Q: What does rev-vdW-DF2 give for the band of the C-H stretch of CH bonded to two O (one mode per cell) at the reacting site after the step O-Ru(C5H5)* + HCOOH → O-Ru(O2CH)* + CpH (earlier: RuCp2 binds at O-H and loses Cp as CpH) on α-cristobalite SiO2(101) with 4.9 single silanols per nm² (1.6 nm² cell) (remark: such values missed their lab check in r2SCAN+rVV10; the product may have lower forms)?
A: The vibrational frequency in the harmonic approximation is 3016 cm⁻¹.

Q: What does GGA-PBEsol give for the band of the N-H stretch of hydrogen-bonded NH2 bonded to Hf and Si (the lower in wavenumber of 2 such; one mode per cell) at the reacting site before the step N-H* + N-Hf(NH2)3* → (N)2Hf(NH2)2* + NH3 (earlier: HfCl4 binds at N-H and loses Cl as HCl, then NH3 replaces the grafted group's Cl with NH2, releasing HCl (three times)) on β-Si3N4(0001) with surface densities of 6.0 nm⁻² for NH2 and 6.0 nm⁻² for NH (1.5 nm² cell) (remark: such values missed their lab check in r2SCAN+rVV10)?
A: The vibrational frequency in the harmonic approximation is 3090 cm⁻¹.